r2SCAN shifted to the HSE06 gap gives Y5La11O24 (C2) an energy at which direct absorption first reaches 1 per micrometre of 4.99 eV, a theoretical energy difference ΔE (absorption onset minus band gap) of 0.38 eV, an energy at which direct absorption first reaches 10 per micrometre of 5.76 eV, an α_direct at λ = 589 nm of 0.00 per μm and an ideal solar conversion efficiency of a 0.5 micron thick PV cell without phonon-assisted absorption of 0.0 %.

DFT (r2SCAN) gives Li2Eu5O8 (C2/m) an orbital-resolved DOS at EF for Eu 5d (eV⁻¹ per Eu atom) of 0.043, an orbital-resolved DOS at EF for Eu 4f (eV⁻¹ per Eu atom) of 2.58 and an orbital-resolved DOS at EF for O 2p (eV⁻¹ per O atom) of 0.15.

r2SCAN+rVV10 predicts that SrAs2O4 (C2) has a theoretical lowest direct bandgap of 4.17 eV.

DFT (r2SCAN) gives Ca2MgIn5 (I4/mmm) an orbital-resolved DOS at EF for Ca 3d (eV⁻¹ per Ca atom) of 0.45, an orbital-resolved DOS at EF for In 5s (eV⁻¹ per In atom) of 0.063 and an orbital-resolved DOS at EF for In 5p (eV⁻¹ per In atom) of 0.35.

r2SCAN+U+rVV10 shifted to the HSE06 gap predicts that KFe2PdCl8 (C2/m) has an energy at which direct absorption first reaches 10 per micrometre of 1.83 eV and an ideal solar conversion efficiency of a 0.5 micron thick PV cell without phonon-assisted absorption of 27.9 %.

DFT (r2SCAN) predicts that Sc5HfRu6 (Immm) has a maximum ρλ over the transport axes of 9.26 ×10⁻¹⁶ Ω m².

DFT (r2SCAN) predicts that La6Mg2CoRu (Fm-3m) has an orbital-resolved DOS at EF for La 5d (eV⁻¹ per La atom) of 1.28, an orbital-resolved DOS at EF for La 4f (eV⁻¹ per La atom) of 0.13, an orbital-resolved DOS at EF for Co 3d (eV⁻¹ per Co atom) of 0.21 and an orbital-resolved DOS at EF for Ru 4d (eV⁻¹ per Ru atom) of 0.21.

DFT (r2SCAN) predicts that La3Al4Ge2 (C2/m) has a maximum ρλ over the transport axes of 39.6 ×10⁻¹⁶ Ω m².

r2SCAN+U gives VCr2AlO6 (R3) a Curie-Weiss temperature θCW of -56 K.

DFT (r2SCAN) predicts that EuSc3B4O12 (C2/c) has a formation energy of -3.20 eV/atom.

DFT (r2SCAN) gives KBaSiO4H (P21) a m*_DOS (electrons) of 0.49 m0, a conduction band effective density of states Nc at 300 K of 8.5e+18 per cm³, a gap to the next-higher conduction band of 1.18 eV, a hole effective mass mh* of 4.9 m0, a hole DOS effective mass of 4.6 m0 and an effective valence band density of states (300 K) of 2.4e+20 per cm³.

DFT (r2SCAN) predicts that AlPtCe (Pnma) has a magnetization M of 0.37 Bohr magnetons per atom.

DFT (r2SCAN) predicts that ZrHf3Sr4O12 (P-1) has a second-order elastic constant C11 of 281 GPa, a second-order elastic constant C12 of 115 GPa, a second-order elastic constant C13 of 103 GPa, a second-order elastic constant C22 of 285 GPa, a second-order elastic constant C23 of 90.4 GPa and a second-order elastic constant C33 of 301 GPa.

DFT (r2SCAN) predicts that Ti2Pd6Pt (C2/m) has an average Bader volume of Ti of 9.5 Å³, an average Bader volume of Pd of 16.1 Å³ and an average Bader volume of Pt of 18.5 Å³.

DFT (r2SCAN) predicts that Mn2Pd8Sn (C2/m) has a shear elastic modulus of 52.7 GPa, a Young's modulus of 143 GPa, a Poisson ratio (ν) of 0.35, a D_calc of 10.7 g/cm^3, a modulus of hydrostatic compression of 160 GPa and an elastic anisotropy index Aᵁ of 0.97.

DFT (r2SCAN) predicts that Pt2Rh9Fe (P4/mmm) has a Fe 3d orbital occupancy per atom of 6.4, a centre of gravity of the occupied Fe 3d states with respect to the Fermi energy of -3.59 eV, a Rh 4d orbital occupancy per atom of 8.2, a centre of gravity of the occupied Rh 4d states with respect to the Fermi energy of -2.92 eV, a Pt 5d orbital occupancy per atom of 8.8 and a centre of gravity of the occupied Pt 5d states with respect to the Fermi energy of -4.07 eV.